DFT results

Q: What does PET-MAD corrected by r2SCAN, by classical dynamics give for Li₁₄MgF₁₆ (No. 139) (element: Li, temperature: 800, vacancies: 0)?
A: The log10 of Li's tracer diffusion coefficient (or its upper limit) at 800 K in the perfect crystal, in dynamics under a potential corrected by DFT is -6.11 cm²/s, the log10 of Li's ionic conductivity (or its upper limit) at 800 K in the perfect crystal, in dynamics under a potential corrected by DFT is -0.92 S/cm and the activation energy of Li's diffusion in the perfect crystal, in dynamics under a potential corrected by DFT is 0.58 eV.